Computed values

AlGa3Te2Se2, sheet / PBE0@PBE (remark: doubtful) / IP: 5.87 eV
In2SeS, neutral S-on-Se antisite in a sheet, 36-atom cell / HSE03 (remark: doubtful) / IP: 6.60 eV